Computed values

Formula & Space group & Theory & Result \\
\hline
tetragonal Ge$_4$SSe$_2$Te & I-42m & PBEsol & formation energy from the elements 0.08 eV atom⁻¹ \\
Hg2Be5S7 & I-4m2 & HSE06 & theoretical minimum direct energy gap 1.890 eV; hole effective mass (harmonic mean over directions) 0.671 m₀ \\